gaseous Li(EtCp) was studied in PBE0-D3(BJ), where its min. d(Li-C) (central atom–ligand) equals 2.077 Å, its longest center-to-ligand Li-C distance equals 2.097 Å, its partial charge on the central Li from IAO population analysis equals 0.93 e and its q(Li) of the central atom from Bader analysis equals 0.87 e.